Relaxed structures from a DFT study of the recoil ejection of AlCl from the surface of initially bare α-Al2O3(0001), then modified (O replaced by 2 Cl: 2.9 per nm²)

They can include metastable forms, forms that only their symmetry keeps from distorting, and reference structures, such as a clean host or a free molecule. Many lattices were held, and may come from another functional. Learned potentials proposed many of the starting structures, and made any amorphous part.

A slab (56 Al, 8 Cl and 80 O atoms), relaxed in r2SCAN with the first 35 atoms held:
144
Lattice="12.5758 0 0 -6.2879 10.891 0 0 0 23.5" pbc="T T F"
Al 0.001 0 2
Al 8.085 1.556 2
Al 3.594 3.112 2
Al -0.897 4.668 2
Al 7.187 6.224 2
Al 2.696 7.78 2
Al -1.796 9.335 2
O 11.002 0.59 2.137
O 1.299 1.069 2.137
O 3.871 1.453 2.137
O 6.511 2.146 2.137
O 9.383 2.625 2.137
O -0.621 3.009 2.137
O 2.019 3.702 2.137
O 4.892 4.181 2.137
O 7.464 4.565 2.137
O -2.472 5.258 2.137
O 0.401 5.737 2.137
O 2.972 6.121 2.137
O 5.612 6.814 2.137
O -4.091 7.293 2.137
O -1.519 7.677 2.137
O 1.121 8.369 2.137
O 3.994 8.848 2.137
O 6.565 9.233 2.137
O -3.37 9.925 2.137
O -0.498 10.404 2.137
O 2.074 10.789 2.137
Al 5.391 1.038 3.002
Al 0.899 2.594 3.002
Al 8.984 4.149 3.002
Al 4.492 5.705 3.002
Al 0.001 7.261 3.002
Al -4.491 8.817 3.002
Al 3.594 10.373 3.002
Al 2.691 0.514 3.27
Al 10.782 2.074 3.274
Al 6.293 3.629 3.276
Al 1.796 5.19 3.27
Al -2.696 6.742 3.272
Al 5.388 8.302 3.271
Al 0.902 9.853 3.269
O 4.289 0.061 4.276
O 6.798 0.542 4.293
O 9.599 0.933 4.274
O -0.211 1.623 4.279
O 2.298 2.123 4.281
O 5.115 2.496 4.284
O 7.874 3.18 4.304
O 10.376 3.666 4.285
O 0.626 4.049 4.275
O 3.391 4.723 4.292
O 5.887 5.218 4.299
O 8.686 5.591 4.288
O -1.129 6.307 4.271
O 1.404 6.787 4.275
O 4.217 7.151 4.283
O 6.963 7.839 4.276
O -3.09 8.331 4.277
O -0.296 8.706 4.283
O 2.468 9.409 4.28
O 4.996 9.903 4.276
O -4.777 10.265 4.262
Al 3.602 3.099 5.129
Al -0.914 4.685 5.132
Al 7.189 6.229 5.139
Al -1.808 9.325 5.139
Al 0.017 0.005 5.176
Al 8.107 1.553 5.168
Al 2.693 7.79 5.16
Al 5.39 0.987 5.603
Al 0.91 2.577 5.598
Al 4.509 5.704 5.623
Al -0.038 7.288 5.615
Al -4.503 8.822 5.596
Al 3.626 10.379 5.596
Al 8.978 4.145 5.651
O 1.12 0.959 6.449
O 3.861 1.655 6.412
O 6.703 1.995 6.419
O -0.591 3.26 6.422
O 0.163 5.632 6.389
O 2.983 6.315 6.443
O 3.776 8.734 6.42
O 6.546 9.445 6.434
O -3.216 9.849 6.412
O 8.442 0.136 6.514
O 11.173 0.504 6.475
O 9.206 2.46 6.507
O 2.241 3.636 6.5
O 7.39 4.777 6.516
O -2.299 5.169 6.457
O 5.802 6.683 6.528
O 8.315 7.208 6.452
O 1.274 8.233 6.489
O -0.665 10.217 6.477
O 4.696 4.118 6.595
O -1.502 7.911 6.575
Al 1.686 5.22 7.182
Al 5.34 8.35 7.325
Al 1.013 9.899 7.336
Al 10.884 2.134 7.356
Al 6.298 3.484 7.38
Al 2.637 0.536 7.528
Al -2.604 6.73 7.636
Al 3.652 2.95 7.678
Al -1.004 4.607 7.711
Al 7.311 6.301 7.65
Al -1.979 9.395 7.652
Al 12.555 0.021 7.792
Al 8.001 1.55 7.799
Al 2.667 7.657 7.789
O 6.84 0.37 8.507
O -0.384 1.593 8.534
O 10.438 3.497 8.518
O 4.13 0.003 8.558
O 2.413 2.102 8.585
O 5.134 2.674 8.576
O 7.666 3.137 8.565
O 8.69 5.761 8.598
O 1.716 6.386 8.568
O 4.246 7.53 8.64
O 6.769 7.744 8.625
O 2.147 9.176 8.608
O 5.137 9.783 8.574
O -4.774 10.42 8.6
O 0.577 4.256 8.678
O -1.179 6.126 8.657
O -2.929 8.268 8.654
Al -4.473 8.837 9.244
Al 5.379 1.034 9.278
Al 0.859 2.561 9.302
Al 8.965 4.141 9.276
Al 3.605 9.713 9.389
Al 0.334 5.913 9.541
Cl 9.469 0.957 9.685
Al 5.478 7.443 9.918
Cl 5.739 5.352 10.216
Cl 7.372 8.451 11.268
Cl 4.078 8.674 11.316
Cl 5.427 0.989 11.373
Cl 0.861 2.578 11.397
Cl 9.084 4.15 11.373
Cl 0.421 6.38 11.557
